First-principles data

Formula & Space group & Theory & Remark & Enthalpy of formation [eV atom⁻¹] \\
\hline
Ba2NiGe & R3m & hybrid DFT (HSE06) & doubtful: it includes the strain energy of another functional's geometry & -0.39 \\